Calculated properties

La3Sc (Imm2), (100) surface, 7.2 Å film | AM05 | theoretical band-gap energy: 0.00 eV
CoNbO4 (C2/m), (100) surface, 17.3 Å film | HSE (remark: doubtful: the cells may differ in a second way, such as a distortion that only some of them made, so their differences needn't come from the stated change) | theoretical band-gap energy: 2.59 eV